Formula & Space group & Theory & Total magnetic moment per atom [μ_B/atom] \\
\hline
Mg$_{4}$InSbTe$_{4}$ & P2$_{1}$ & HSE06 & 0.0 \\